{"compound": "amorphous SiOCN containing 11 atomic percent hydrogen (modeled as Si40O40N18C10H14)", "system": "one H2 molecule, at one cell's bottleneck, in a ring of 8 Si, 2 C, 1 N and 5 O atoms, centred 2.1 Å from the nearest atom of the undisturbed glass, closest contact H to O 2.16 Å", "method": "r²SCAN+rVV10", "remark": "not checked against measurements; the glass is a bond-switching model", "energy barrier for permeation from the gas phase to the highest saddle point on the most favourable path through the glass [eV]": 0.34, "migration barrier from the lowest-energy site to the highest saddle point on the most favorable path through the glass [eV]": 0.48, "zero-point contribution to the permeation barrier [eV]": 0.10}
{"compound": "densified amorphous SiO2", "system": "one HCl molecule", "method": "r²SCAN+rVV10", "remark": "not checked against measurements; the glass is a bond-switching model; for the intact gas, which may also react with the glass; in some cells the top is approximate, as no saddle converged", "energy barrier for permeation from the gas phase to the highest saddle point on the most favourable path through the glass, median across 5 simulation cells [eV]": 2.24, "gas permeation activation barrier with zero-point vibrational energy (free gas to the highest point on the easiest path through the amorphous matrix, median for 5 cells) [eV]": 2.32, "activation energy for diffusion, from the most stable site to the top of the easiest path through the glass (median of 5 cells) [eV]": 2.25, "median ZPE-corrected diffusion barrier over 5 cells, from the most stable site to the highest point of the easiest path through the amorphous network [eV]": 2.28}
{"compound": "Al2O3 in the amorphous state", "system": "one H2 molecule, at one cell's bottleneck, in a ring of 5 Al and 5 O atoms, centred 1.77 Å from the nearest atom of the undisturbed glass, closest contact H to O 1.76 Å", "method": "rev-vdW-DF2 on r²SCAN+rVV10 geometries", "remark": "not checked against measurements; a learned potential made the glass", "energy barrier for permeation from the gas phase to the highest saddle point on the most favourable path through the glass [eV]": 1.61, "migration barrier from the lowest-energy site to the highest saddle point on the most favorable path through the glass [eV]": 1.59}
{"compound": "amorphous SiO2 with one OH group to six Si (modelled as Si36O75H6)", "system": "one NH3 molecule, at one cell's bottleneck, centred 0.6 Å from the nearest atom of the undisturbed glass, closest contact H to O 2.01 Å", "method": "r²SCAN+rVV10", "remark": "not checked against measurements; the glass is a bond-switching model; what the saddle joins is unconfirmed; the barrier is only a lower bound for its path; a lower path may be missing", "energy barrier for permeation from the gas phase to the highest saddle point on the most favourable path through the glass [eV]": 0.47, "migration barrier from the lowest-energy site to the highest saddle point on the most favorable path through the glass [eV]": 1.34, "zero-point contribution to the permeation barrier [eV]": 0.16}
{"compound": "Si2N2O in the amorphous state", "system": "one Kr atom, at one cell's bottleneck, in a ring of 6 Si, 2 N and 4 O atoms, centred 1.98 Å from the nearest atom of the undisturbed glass, closest contact Kr to N 2.44 Å", "method": "r²SCAN on r²SCAN+rVV10 geometries", "remark": "not checked against measurements; a learned potential made the glass", "energy barrier for permeation from the gas phase to the highest saddle point on the most favourable path through the glass [eV]": 5.39, "migration barrier from the lowest-energy site to the highest saddle point on the most favorable path through the glass [eV]": 5.37}
{"compound": "phosphosilicate glass (PSG) with P:Si = 1:8 (Si32P4O74 model)", "system": "one triplet O2 molecule, at one cell's bottleneck, in a ring of 9 Si, 1 P and 10 O atoms, centred 2.18 Å from the nearest atom of the undisturbed glass, closest contact O to O 2.55 Å", "method": "r²SCAN+rVV10", "remark": "not checked against measurements; the glass is a bond-switching model; the search can miss sites where the gas takes an electron or reacts", "energy barrier for permeation from the gas phase to the highest saddle point on the most favourable path through the glass [eV]": 0.53, "migration barrier from the lowest-energy site to the highest saddle point on the most favorable path through the glass [eV]": 0.81, "zero-point contribution to the permeation barrier [eV]": 0.05}
{"compound": "Si4O5N2 in the amorphous state", "system": "one triplet O2 molecule, at one cell's bottleneck, in a ring of 6 Si, 1 N and 5 O atoms, centred 2.01 Å from the nearest atom of the undisturbed glass, closest contact O to O 2.48 Å", "method": "PBE0-D3(BJ) on r²SCAN+rVV10 geometries", "remark": "not checked against measurements; a learned potential made the glass; the search can miss sites where the gas takes an electron or reacts", "energy barrier for permeation from the gas phase to the highest saddle point on the most favourable path through the glass [eV]": 1.46, "migration barrier from the lowest-energy site to the highest saddle point on the most favorable path through the glass [eV]": 1.68}
{"compound": "fluorine-doped silicate glass (SiOF) with 7 at% F (Si36F8O68 supercell)", "system": "one Xe atom, at one cell's bottleneck, in a ring of 7 Si and 7 O atoms, centred 2.47 Å from the nearest atom of the undisturbed glass, closest contact Xe to O 2.94 Å", "method": "PBE0-D3(BJ) on r²SCAN+rVV10 geometries", "remark": "not checked against measurements; the glass is a bond-switching model", "energy barrier for permeation from the gas phase to the highest saddle point on the most favourable path through the glass [eV]": 1.28, "migration barrier from the lowest-energy site to the highest saddle point on the most favorable path through the glass [eV]": 1.63}
{"compound": "OSG network (SiCOH) of composition Si30C10O55H30 with a third as many CH3 groups as silicon atoms", "system": "one Kr atom, at one cell's bottleneck, centred 1.07 Å from the nearest atom of the undisturbed glass, closest contact Kr to H 2.66 Å", "method": "r²SCAN+rVV10", "remark": "not checked against measurements; the glass is a bond-switching model", "energy barrier for permeation from the gas phase to the highest saddle point on the most favourable path through the glass [eV]": 0.51, "migration barrier from the lowest-energy site to the highest saddle point on the most favorable path through the glass [eV]": 0.73, "zero-point contribution to the permeation barrier [eV]": 0.01}
{"compound": "Si3N4 in the amorphous state", "system": "one Kr atom, at one cell's bottleneck, in a ring of 5 Si and 5 N atoms, centred 1.68 Å from the nearest atom of the undisturbed glass, closest contact Kr to Si 2.39 Å", "method": "r²SCAN on r²SCAN+rVV10 geometries", "remark": "not checked against measurements; a learned potential made the glass; bonds of the glass change; a lower path may be missing", "energy barrier for permeation from the gas phase to the highest saddle point on the most favourable path through the glass [eV]": 9.20, "migration barrier from the lowest-energy site to the highest saddle point on the most favorable path through the glass [eV]": 7.12}
{"compound": "organosilicate glass (SiCOH) with one methyl group to each Si (modelled as Si22C22O33H66)", "system": "one N2 molecule, at one cell's bottleneck, centred 1.55 Å from the nearest atom of the undisturbed glass, closest contact N to H 2.46 Å", "method": "PBE0-D3(BJ) on r²SCAN+rVV10 geometries", "remark": "not checked against measurements; the glass is a bond-switching model; what the saddle joins is unconfirmed; the top is approximate, as no saddle converged", "energy barrier for permeation from the gas phase to the highest saddle point on the most favourable path through the glass [eV]": 0.26, "migration barrier from the lowest-energy site to the highest saddle point on the most favorable path through the glass [eV]": 0.46}
{"compound": "amorphous SiBCN containing 8 atomic percent hydrogen (modeled as Si28B24N54C8H10)", "system": "one CH4 molecule, at one cell's bottleneck, in a ring of 3 Si, 4 B, 1 C and 6 N atoms, centred 1.37 Å from the nearest atom of the undisturbed glass, closest contact H to H 1.90 Å", "method": "PBE0-D3(BJ) on r²SCAN+rVV10 geometries", "remark": "not checked against measurements; the glass is a bond-switching model; for the intact gas, which may also react with the glass", "energy barrier for permeation from the gas phase to the highest saddle point on the most favourable path through the glass [eV]": 2.56, "migration barrier from the lowest-energy site to the highest saddle point on the most favorable path through the glass [eV]": 3.02}
{"compound": "amorphous H12Si108 (a-Si:H, 10 at.% H)", "system": "one H2O molecule, at one cell's bottleneck, in a ring of 8 Si atoms, centred 1.77 Å from the nearest atom of the undisturbed glass, closest contact O to Si 1.91 Å", "method": "r²SCAN on r²SCAN+rVV10 geometries", "remark": "not checked against measurements; a learned potential made the glass; bonds of the glass change; for the intact gas, which may also react with the glass; a lower path may be missing", "energy barrier for permeation from the gas phase to the highest saddle point on the most favourable path through the glass [eV]": 2.83, "migration barrier from the lowest-energy site to the highest saddle point on the most favorable path through the glass [eV]": 3.25}
{"compound": "amorphous silicon oxycarbide with 9% C and no H (modelled as Si42C10O64)", "system": "one He atom, at one cell's bottleneck, in a ring of 7 Si and 7 O atoms, centred 2.3 Å from the nearest atom of the undisturbed glass, closest contact He to O 2.38 Å", "method": "r²SCAN+rVV10", "remark": "not checked against measurements; the glass is a bond-switching model", "energy barrier for permeation from the gas phase to the highest saddle point on the most favourable path through the glass [eV]": 0.14, "migration barrier from the lowest-energy site to the highest saddle point on the most favorable path through the glass [eV]": 0.17, "zero-point contribution to the permeation barrier [eV]": 0.04}
{"compound": "HfSiO4 in the amorphous state", "system": "one H2 molecule, at one cell's bottleneck, in a ring of 2 Hf, 4 Si and 6 O atoms, centred 1.89 Å from the nearest atom of the undisturbed glass, closest contact H to O 2.26 Å", "method": "r²SCAN+rVV10", "remark": "not checked against measurements; a learned potential made the glass", "energy barrier for permeation from the gas phase to the highest saddle point on the most favourable path through the glass [eV]": 0.71, "migration barrier from the lowest-energy site to the highest saddle point on the most favorable path through the glass [eV]": 0.80, "zero-point contribution to the permeation barrier [eV]": 0.14}
{"compound": "porous carbon-doped oxide (SiCOH) with a methyl-to-silicon ratio of 2:3 (Si27C18O45H54 supercell)", "system": "one CH4 molecule, at one cell's bottleneck, centred 3.16 Å from the nearest atom of the undisturbed glass, closest contact H to H 2.90 Å", "method": "r²SCAN on r²SCAN+rVV10 geometries", "remark": "not checked against measurements; the glass is a bond-switching model", "energy barrier for permeation from the gas phase to the highest saddle point on the most favourable path through the glass [eV]": -0.04, "migration barrier from the lowest-energy site to the highest saddle point on the most favorable path through the glass [eV]": 0.00}
{"compound": "hydrogenated amorphous SiC with 42 atomic percent hydrogen (simulated as Si40C44H60)", "system": "one NO molecule, at one cell's bottleneck, in a ring of 9 Si and 9 C atoms, centred 1.84 Å from the nearest atom of the undisturbed glass, closest contact N to H 1.84 Å", "method": "r²SCAN+rVV10", "remark": "not checked against measurements; the glass is a bond-switching model; the search can miss sites where the gas takes an electron or reacts; for the intact gas, which may also react with the glass", "energy barrier for permeation from the gas phase to the highest saddle point on the most favourable path through the glass [eV]": 1.33, "migration barrier from the lowest-energy site to the highest saddle point on the most favorable path through the glass [eV]": 1.70, "zero-point contribution to the permeation barrier [eV]": 0.05}
{"compound": "amorphous hydrogenated silicon carbonitride (a-SiCN:H) containing 39 at.% hydrogen (Si36N22C28H54 model)", "system": "one CH4 molecule, at one cell's bottleneck, centred 1.97 Å from the nearest atom of the undisturbed glass, closest contact H to H 1.91 Å", "method": "PBE0-D3(BJ) on r²SCAN+rVV10 geometries", "remark": "not checked against measurements; the glass is a bond-switching model; one of the path's saddles is unconfirmed, so the barrier may be too low", "energy barrier for permeation from the gas phase to the highest saddle point on the most favourable path through the glass [eV]": 0.52, "migration barrier from the lowest-energy site to the highest saddle point on the most favorable path through the glass [eV]": 0.77}
{"compound": "amorphous sp²-bonded BN", "system": "one Ar atom, at one cell's bottleneck, in a ring of 8 B and 8 N atoms, centred 1.28 Å from the nearest atom of the undisturbed glass, closest contact Ar to B 2.43 Å", "method": "PBE0-D3(BJ) on r²SCAN+rVV10 geometries", "remark": "not checked against measurements; the glass is a bond-switching model; bonds of the glass change", "energy barrier for permeation from the gas phase to the highest saddle point on the most favourable path through the glass [eV]": 3.27, "migration barrier from the lowest-energy site to the highest saddle point on the most favorable path through the glass [eV]": 3.47}
{"compound": "hydrogenated amorphous carbon (a-C:H) with 36% H (modelled as C96H54)", "system": "one triplet O2 molecule, at one cell's bottleneck, in a ring of 17 C atoms, centred 1.63 Å from the nearest atom of the undisturbed glass, closest contact O to H 1.96 Å", "method": "r²SCAN+rVV10", "remark": "not checked against measurements; the glass is a bond-switching model; the search can miss sites where the gas takes an electron or reacts; a lower path may be missing", "energy barrier for permeation from the gas phase to the highest saddle point on the most favourable path through the glass [eV]": 1.36, "migration barrier from the lowest-energy site to the highest saddle point on the most favorable path through the glass [eV]": 1.64, "zero-point contribution to the permeation barrier [eV]": 0.05}
{"compound": "amorphous InGaZnO4", "system": "one H2 molecule", "method": "PBE0-D3(BJ) on r²SCAN+rVV10 geometries", "remark": "not checked against measurements; a learned potential made the glass; for the intact gas, which may also react with the glass; in some cells a lower path may be missing, or the gas reacts beyond the saddle", "energy barrier for permeation from the gas phase to the highest saddle point on the most favourable path through the glass, median across 5 simulation cells [eV]": 1.73}
{"compound": "hydrogenated amorphous silicon nitride (SiN:H) with 20% H (modelled as Si44N62H26)", "system": "one NH3 molecule, at one cell's bottleneck, in a ring of 7 Si and 7 N atoms, centred 1.45 Å from the nearest atom of the undisturbed glass, closest contact H to H 1.67 Å", "method": "r²SCAN on r²SCAN+rVV10 geometries", "remark": "not checked against measurements; the glass is a bond-switching model; bonds of the glass change; for the intact gas, which may also react with the glass; a lower path may be missing", "energy barrier for permeation from the gas phase to the highest saddle point on the most favourable path through the glass [eV]": 2.88}
{"compound": "organosilicate glass (SiCOH) with CH2 as a quarter of its bridges (modelled as Si32C16O48H32)", "system": "one H2 molecule, at one cell's bottleneck, in a ring of 9 Si, 3 C and 6 O atoms, centred 1.06 Å from the nearest atom of the undisturbed glass, closest contact H to H 1.94 Å", "method": "PBE0-D3(BJ) on r²SCAN+rVV10 geometries", "remark": "not checked against measurements; the glass is a bond-switching model", "energy barrier for permeation from the gas phase to the highest saddle point on the most favourable path through the glass [eV]": 0.42, "migration barrier from the lowest-energy site to the highest saddle point on the most favorable path through the glass [eV]": 0.56}
{"compound": "HfO2 in the amorphous state", "system": "one Ar atom", "method": "r²SCAN on r²SCAN+rVV10 geometries", "remark": "not checked against measurements; a learned potential made the glass; in some cells a lower path may be missing", "energy barrier for permeation from the gas phase to the highest saddle point on the most favourable path through the glass, median across 5 simulation cells [eV]": 5.54, "activation energy for diffusion, from the most stable site to the top of the easiest path through the glass (median of 5 cells) [eV]": 3.58}